Computed values

At the HSE06 level, CdPbTeO6 (space group P-31c) shows a computed minimum direct band gap of 0.60 eV. At the r2SCAN level, WVO4 (space group Pbcn) shows an elongation of the Wulff shape of 1.07, an average surface energy γ_avg of the Wulff particle of 1.31 J m⁻², a formation energy of a 5-nanometer particle of -2.295 eV/atom and an equilibrium morphology sphericity of 0.94.